DFT results

## 2D layered perovskite Cs3Sb2I9
r²SCAN+rVV10 results
shear elastic modulus: 7.4 GPa
Young's modulus: 19.0 GPa
Poisson's ratio: 0.28
ρ: 4.69 g/cm3
modulus of hydrostatic compression: 14.3 GPa
AU: 0.14

## V2NiPd (space group P4/mmm)
DFT-r2SCAN results
shear elastic modulus: 85.5 GPa
Young's modulus: 222 GPa
Poisson's ratio: 0.30
ρ: 8.60 g/cm3
modulus of hydrostatic compression: 183 GPa
AU: 2.7

## Ba4GaTaO8 (space group Cmmm)
DFT-r2SCAN results
shear elastic modulus: 50.0 GPa
Young's modulus: 130 GPa
Poisson's ratio: 0.30
ρ: 7.02 g/cm3
modulus of hydrostatic compression: 106 GPa
AU: 0.27

## yttrium titanium rhodium silicide (Y3Ti3Rh9Si2) (space group #189)
DFT-r2SCAN results
shear elastic modulus: 70.5 GPa
Young's modulus: 186 GPa
Poisson's ratio: 0.32
ρ: 8.41 g/cm3
modulus of hydrostatic compression: 174 GPa
AU: 0.06

## Mg5Ag2Ga2 (space group C2/m)
DFT-r2SCAN results
shear elastic modulus: 26.1 GPa
Young's modulus: 67.6 GPa
Poisson's ratio: 0.30
ρ: 4.55 g/cm3
modulus of hydrostatic compression: 54.5 GPa
AU: 1.1

## La-Pd-Al compound La3Pd3Al8 (space group #71)
DFT-r2SCAN results
shear elastic modulus: 52.4 GPa
Young's modulus: 131 GPa
Poisson's ratio: 0.25
ρ: 5.57 g/cm3
modulus of hydrostatic compression: 85.1 GPa
AU: 0.28

## Sc2CoAl3 (space group P63/mmc)
DFT-r2SCAN results
shear elastic modulus: 87.5 GPa
Young's modulus: 207 GPa
Poisson's ratio: 0.18
ρ: 3.85 g/cm3
modulus of hydrostatic compression: 109 GPa
AU: 0.03

## Sc-Mg compound Sc4Mg (space group #139)
DFT-r2SCAN results
shear elastic modulus: 31.9 GPa
Young's modulus: 79.7 GPa
Poisson's ratio: 0.25
ρ: 2.75 g/cm3
modulus of hydrostatic compression: 52.9 GPa
AU: 2.4

## Zr-Ti-Sn compound ZrTi6Sn4 (space group #166)
DFT-r2SCAN results
shear elastic modulus: 48.5 GPa
Young's modulus: 127 GPa
Poisson's ratio: 0.31
ρ: 6.61 g/cm3
modulus of hydrostatic compression: 107 GPa
AU: 1.7

## In3Al5O12 (space group Ia-3d)
DFT-r2SCAN results
shear elastic modulus: 95.0 GPa
Young's modulus: 243 GPa
Poisson's ratio: 0.28
ρ: 5.38 g/cm3
modulus of hydrostatic compression: 184 GPa
AU: 0.03

## ZnCrSiO5 (space group #2)
r²SCAN+U results
shear elastic modulus: 71.2 GPa
Young's modulus: 182 GPa
Poisson's ratio: 0.28
ρ: 4.39 g/cm3
modulus of hydrostatic compression: 127 GPa
AU: 1.4

## Zr3CoNiRhAl3 (space group #174)
DFT-r2SCAN results
shear elastic modulus: 63.4 GPa
Young's modulus: 166 GPa
Poisson's ratio: 0.31
ρ: 6.54 g/cm3
modulus of hydrostatic compression: 148 GPa
AU: 1.8